Simulation summary

HISS gives the (11-20) surface of IrCo3Ni2 in P3m1 (5.1 Å film) a N(E) within ~0.2 eV of E_F of 0.249 states/eV per atom and a spin polarization P close to the Fermi level of 19.58 %.
HSEsol gives the (112̄0) surface of yttrium rhodium aluminum germanide YRhAl₄Ge₂ in No. 166 (4.1-Å-thick slab) a N(E) within ~0.2 eV of E_F of 0.191 states/eV per atom.
SG4 predicts that the RhLaPF(101) surface in No. 129 (10.7-Å-thick slab) has a N(E) within ~0.2 eV of E_F of 0.327 states/eV per atom.
HISS gives the intermetallic La₆IrSn₂(101̄0) surface in No. 189 (22.0-Å-thick slab) a N(E) within ~0.2 eV of E_F of 0.735 states/eV per atom.
r2SCAN+rVV10 gives the δ-Al₃Pd₂(101̄0) surface (10.9-Å-thick slab) a N(E) within ~0.2 eV of E_F of 0.348 states/eV per atom.
HSE06 gives the intermetallic BaRhPtIn₂(100) surface in No. 129 (9.3-Å-thick slab) a N(E) within ~0.2 eV of E_F of 0.327 states/eV per atom.
PBEsol gives a thin (111)-oriented layer of titanium indium nitride Ti₆In₂N (~10 Å thick, indexed on the ordered crystal's axes, outermost In replaced by Fe) a N(E) within ~0.2 eV of E_F of 1.196 states/eV per atom, a spin polarization P close to the Fermi level of 2.48 % and a maximum site-projected spin moment of 0.331 Bohr magnetons.
HSE06 predicts that the intermetallic Ti₂IrRh(001) surface in No. 63 (4.3-Å-thick slab) has a N(E) within ~0.2 eV of E_F of 0.576 states/eV per atom.